HI* → H* + I* on N(CH3)2-precovered Mo(110) (4.5 N(CH3)2/nm²), simulation cell of 1.12 nm² in the surface plane by rev-vdW-DF2 (remark: the layer rearranges into a higher form than its reference, and a lower one may exist; the saddle is mainly another motion than the bond's breaking) → I-H distance in the transition state (breaking bond) 1.70 Å, magnitude of the transition state's imaginary frequency (rigid slab) 644 cm-1, net Bader charge on the adsorbate in the transition state -0.06 e, zero-point correction to the forward barrier 0.00 eV